| crystal | symmetry | method | result |
|---|---|---|---|
| neodymium palladium silicide (NdPd₂Si) | Pnma | r2SCAN | root mean square Fermi speed 0.31 ×10⁶ m/s; coupling weighted logarithmic mean phonon energy 11 meV; coupling weighted root mean square phonon energy 17 meV; lambda times mean square phonon energy 130 meV²; phonon energy below which half of lambda lies 11 meV; highest phonon energy 40 meV |
| Ba-Al-Sn compound Ba₃Al₂Sn₂ | Immm | PBEsol+SOC | root mean square Fermi speed 0.37 ×10⁶ m/s; states of both spins at Fermi level 0.42 per eV per atom; electron phonon coupling lambda 0.32; transport electron phonon coupling 0.33; phonon energy below which half of the transport coupling lies 11 meV; phonon energy below which half of the resistivity at 77 K lies 9.8 meV |
| Pt-Rh-Sn compound Pt₂RhSn | P4/mmm | r2SCAN | root mean square Fermi speed 0.32 ×10⁶ m/s; coupling weighted logarithmic mean phonon energy 12 meV; coupling weighted root mean square phonon energy 14 meV; lambda times mean square phonon energy 76 meV²; phonon energy below which half of lambda lies 12 meV; highest phonon energy 25 meV |
| samarium palladium germanide (SmPd₂Ge₂) | I4/mmm | r2SCAN | root mean square Fermi speed 0.70 ×10⁶ m/s; coupling weighted logarithmic mean phonon energy 11 meV; coupling weighted root mean square phonon energy 14 meV; lambda times mean square phonon energy 99 meV²; phonon energy below which half of lambda lies 10 meV; highest phonon energy 32 meV |
| Zr₃C₂O | C2/m | r2SCAN | root mean square Fermi speed 0.67 ×10⁶ m/s; coupling weighted logarithmic mean phonon energy 36 meV; coupling weighted root mean square phonon energy 45 meV; lambda times mean square phonon energy 850 meV²; phonon energy below which half of lambda lies 32 meV; highest phonon energy 77 meV |
| Sr-Au-Al compound SrAu₂Al₅ | Immm | PBEsol+SOC | root mean square Fermi speed 0.73 ×10⁶ m/s; coupling weighted logarithmic mean phonon energy 16 meV; coupling weighted root mean square phonon energy 21 meV; lambda times mean square phonon energy 160 meV²; phonon energy below which half of lambda lies 16 meV; highest phonon energy 50 meV |
| lanthanum monogermanide | Cmcm | r2SCAN | root mean square Fermi speed 0.38 ×10⁶ m/s; coupling weighted logarithmic mean phonon energy 13 meV; coupling weighted root mean square phonon energy 14 meV; lambda times mean square phonon energy 98 meV²; phonon energy below which half of lambda lies 13 meV; highest phonon energy 22 meV |
| Sc-Ni-Sn compound ScNi₄Sn | F4̄3m | r2SCAN | root mean square Fermi speed 0.27 ×10⁶ m/s; coupling weighted logarithmic mean phonon energy 13 meV; coupling weighted root mean square phonon energy 18 meV; lambda times mean square phonon energy 120 meV²; phonon energy below which half of lambda lies 12 meV; highest phonon energy 43 meV |
| C40 tantalum disilicide | P6₄22 | r2SCAN | root mean square Fermi speed 0.50 ×10⁶ m/s; coupling weighted logarithmic mean phonon energy 24 meV; coupling weighted root mean square phonon energy 29 meV; lambda times mean square phonon energy 320 meV²; phonon energy below which half of lambda lies 20 meV; highest phonon energy 52 meV |
| CsCl-type ruthenium monoaluminide | - | r2SCAN | root mean square Fermi speed 0.65 ×10⁶ m/s; coupling weighted logarithmic mean phonon energy 20 meV; coupling weighted root mean square phonon energy 23 meV; lambda times mean square phonon energy 200 meV²; phonon energy below which half of lambda lies 18 meV; highest phonon energy 45 meV |
| CaZnSn | P63mc | PBEsol+SOC | root mean square Fermi speed 0.59 ×10⁶ m/s; states of both spins at Fermi level 0.12 per eV per atom; electron phonon coupling lambda 0.11; transport electron phonon coupling 0.11; phonon energy below which half of the transport coupling lies 13 meV; phonon energy below which half of the resistivity at 77 K lies 11 meV |
| Ti₄C₃N | Pm3̄m | r2SCAN | root mean square Fermi speed 0.64 ×10⁶ m/s; coupling weighted logarithmic mean phonon energy 46 meV; coupling weighted root mean square phonon energy 55 meV; lambda times mean square phonon energy 1100 meV²; phonon energy below which half of lambda lies 46 meV; highest phonon energy 94 meV |